First-principles data

Task: estimate the r2SCAN+rVV10 result for PaHS2 (R3m).
Answer: CBM effective mass 5.10 m_e

Q: What does r2SCAN+rVV10 shifted to the HSE06 gap give for (C12H10O4N2)Cl2 (C2)?
A: The direct-transition absorption onset at α = 1 × 10⁴ cm⁻¹ is 3.77 eV, the computed absorption threshold measured from the band-gap energy is 0.06 eV, the direct-transition absorption onset at α = 10 × 10⁴ cm⁻¹ is 4.38 eV, the linear absorption coefficient (direct transitions, 589 nm) is 0.00 per μm and the theoretical maximum power conversion efficiency of a 0.5 μm thick solar cell from direct absorption is 0.3 %.

Q: What does r2SCAN+rVV10 give for C8H19ClGaN (P-1)?
A: The CBM effective mass is 1.30 m_e.

Task: estimate the r2SCAN+rVV10 shifted to the HSE06 gap result for LiTlHg2S4 (I-42m).
Answer: computed absorption threshold measured from the band-gap energy 0.03 eV, direct-transition absorption onset at α = 10 × 10⁴ cm⁻¹ 2.36 eV, linear absorption coefficient (direct transitions, 589 nm) 8.1 per μm and theoretical maximum power conversion efficiency of a 0.5 μm thick solar cell from direct absorption 32.3 %

Task: estimate the r2SCAN meta-GGA result for MgPd2Sn (P4/mmm) (remark: metallic, and in good metals electrons carry most of the heat).
Answer: bulk-to-shear modulus ratio 3.14, vl 4.48 km/s, transverse elastic wave velocity vt 2.12 km/s, mean acoustic wave velocity 2.38 km/s, θ_Debye 277 K and minimum phonon thermal conductivity 0.74 W/m-K

Task: estimate the r2SCAN+rVV10 result for TlAg2Np3S8 (R3m).
Answer: local magnetic moment on Np 2.98 Bohr magnetons

Task: estimate the r2SCAN meta-GGA result for Rh5Pd (Cmmm).
Answer: wavelength of the dip in reflectivity 420 nm and R at the reflectance dip 76 %

Q: What does r2SCAN meta-GGA give for ScMg2Ag (Cmcm)?
A: The absolute value of eQV_zz/h at the magnesium nucleus is 3.33 MHz, the highest Mg NQR frequency is 0.984 MHz, the Vzz at the Ag nucleus is 7.01 ×10²¹ V/m² and the asymmetry parameter of the electric field gradient at Ag is 0.30.

Task: estimate the r2SCAN meta-GGA result for Zr2Co3 (Fdd2).
Answer: net spin moment 0.0 μB/atom

Q: What does r2SCAN meta-GGA give for Zr3Pd2Cu (P4/mmm)?
A: The wavelength of the dip in reflectivity is 410 nm and the R at the reflectance dip is 28 %.

Task: estimate the r2SCAN shifted to the HSE06 gap result for Li3Tb2HoSe6 (C2/m).
Answer: static index of refraction (electronic only) 2.47, high-frequency dielectric constant 6.11, 589 nm refractive index 2.65, optical birefringence (λ → ∞) 0.110, refractive-index anisotropy at 589 nm 0.151 and direct-transition absorption onset at α = 1 × 10⁴ cm⁻¹ 3.47 eV

Q: What does r2SCAN+U give for Na2UV2O6 (C2/m)?
A: The net magnetization is 0.49 T.